Simulation summary

Task: estimate the rev-vdW-DF2 result for an ordered monolayer of the carboxylic acid C7H6O2 (R-COOH → RCOO* + ½ H2, R = phenyl) on clean Co(0001) (remark: this kind of calculation missed its lab check).
Answer: packing density with the lowest energy per molecule (out of 3.17, 3.81 and 4.76) 4.76 molecules/nm²

Task: estimate the r2SCAN+rVV10 on rev-vdW-DF2 geometries result for an ordered monolayer of the sulfonic acid C12H26O3S (R-SO3H → RSO3* + ½ H2, R = dodecyl) on bare W(110) (remark: this kind of calculation missed its lab check).
Answer: packing density with the lowest energy per molecule (out of 3.54, 4.04 and 4.72) 4.72 molecules/nm²

Task: estimate the BEEF-vdW on rev-vdW-DF2 geometries result for an ordered monolayer of the silanetriol C11H26O3Si (O-H* + R-Si(OH)3 → O-Si(OH)2R* + H2O, R = undecyl) on α-quartz SiO2(0001) with 9.7 geminal silanols per nm² (remark: this kind of calculation missed its lab check; the silanes aren't cross-linked; at one density or more, includes a rearrangement of the surface).
Answer: packing density with the lowest energy per molecule (out of 3.25 and 4.87) 3.25 molecules/nm²

Task: estimate the rev-vdW-DF2 result for an ordered monolayer of the thiol C11H24S (R-SH → RS* + H*, R = undecyl, H* on a surface anion) on adsorbate-free monoclinic ZrO$_2$($\bar{1}$11) surface (remark: this kind of calculation missed its lab check; at one density or more, protons moved, so the layer isn't quite the equation's product).
Answer: packing density with the lowest energy per molecule (out of 2.25 and 4.51) 2.25 molecules/nm²

Task: estimate the rev-vdW-DF2 result for an ordered monolayer of the thiol C10H5F17S (R-SH → RS* + ½ H2, R = 1H,1H,2H,2H-perfluorodecyl) on bare Mo(110) (remark: this kind of calculation missed its lab check).
Answer: packing density with the lowest energy per molecule (out of 2.38, 2.86 and 3.58) 2.38 molecules/nm²

Q: What does rev-vdW-DF2 give for an ordered monolayer of the thiol C18H38S (R-SH → RS* + H*, R = octadecyl, H* on a surface anion) on adsorbate-free monoclinic HfO$_2$(001) surface (remark: this kind of calculation missed its lab check; at one density or more, includes a rearrangement of the surface)?
A: The packing density with the lowest energy per molecule (out of 2.53 and 3.79) is 3.79 molecules/nm².

Task: estimate the optB88-vdW on rev-vdW-DF2 geometries result for an ordered monolayer of the phosphonic acid C6H6F9O3P (R-PO(OH)2 → RPO3H* + H*, R = 1H,1H,2H,2H-perfluorohexyl, H* on a surface anion) on clean (0001) facet of α-phase Al$_2$O$_3$ (remark: this kind of calculation missed its lab check; at one density or more, protons moved, so the layer isn't quite the equation's product; at one density or more, includes a rearrangement of the surface).
Answer: packing density with the lowest energy per molecule (out of 2.04, 2.56 and 3.41) 2.56 molecules/nm²

Task: estimate the r2SCAN+rVV10 on rev-vdW-DF2 geometries result for an ordered monolayer of the thiol C12H26S (R-SH → RS* + ½ H2, R = dodecyl) on clean Ag(111) (remark: this kind of calculation missed its lab check; without the metal adatoms that real thiolates bind).
Answer: packing density with the lowest energy per molecule (out of 3.97, 4.63 and 5.56) 3.97 molecules/nm²

Task: estimate the optB88-vdW on rev-vdW-DF2 geometries result for an ordered monolayer of the sulfonic acid C18H38O3S (R-SO3H → RSO3* + H*, R = octadecyl, H* on a surface anion) on adsorbate-free monoclinic WO$_3$(001) surface (remark: this kind of calculation missed its lab check; at one density or more, protons moved, so the layer isn't quite the equation's product).
Answer: packing density with the lowest energy per molecule (out of 1.84 and 3.69) 3.69 molecules/nm²

Q: What does BEEF-vdW on rev-vdW-DF2 geometries give for an ordered monolayer of the alcohol C8H18O (R-OH → RO* + H*, R = octyl, H* on a surface anion) on clean Cu$_2$O(111) surface (remark: this kind of calculation missed its lab check; a non-stoichiometric surface may be more stable; at one density or more, not every molecule is bonded to the surface; at one density or more, protons moved, so the layer isn't quite the equation's product; at one density or more, includes a rearrangement of the surface)?
A: The packing density with the lowest energy per molecule (out of 3.23 and 4.84) is 3.23 molecules/nm².

Q: What does optB88-vdW on rev-vdW-DF2 geometries give for an ordered monolayer of the amine C18H39N (R-NH2 → RNH2*, R = octadecyl) on bare anatase TiO2(101) (remark: this kind of calculation missed its lab check)?
A: The packing density with the lowest energy per molecule (out of 2.58, 3.45 and 5.17) is 2.58 molecules/nm².

Q: What does r2SCAN+rVV10 on rev-vdW-DF2 geometries give for an ordered monolayer of the thiol C6H5F9S (R-SH → RS* + ½ H2, R = 1H,1H,2H,2H-perfluorohexyl) on clean Cu(111) (remark: this kind of calculation missed its lab check; without the metal adatoms that real thiolates bind)?
A: The packing density with the lowest energy per molecule (out of 2.6, 3.04 and 3.64) is 3.04 molecules/nm².

Q: What does BEEF-vdW on rev-vdW-DF2 geometries give for an ordered monolayer of the thiol C4H10S (R-SH → RS* + ½ H2, R = butyl) on clean Ru(0001) (remark: this kind of calculation missed its lab check)?
A: The packing density with the lowest energy per molecule (out of 3.97, 4.54 and 5.29) is 5.29 molecules/nm².

Task: estimate the r2SCAN+rVV10 on rev-vdW-DF2 geometries result for an ordered monolayer of the phosphonic acid C10H6F17O3P (R-PO(OH)2 → RPO3* + H2, R = 1H,1H,2H,2H-perfluorodecyl) on clean TiN(100) surface (remark: this kind of calculation missed its lab check).
Answer: packing density with the lowest energy per molecule (out of 2.8, 3.2 and 3.74) 3.20 molecules/nm²

Q: What does optB88-vdW on rev-vdW-DF2 geometries give for an ordered monolayer of the thiol C10H5F17S (R-SH → RS* + ½ H2, R = 1H,1H,2H,2H-perfluorodecyl) on clean Ta(110) (remark: this kind of calculation missed its lab check)?
A: The packing density with the lowest energy per molecule (out of 2.61, 3.26 and 3.72) is 3.26 molecules/nm².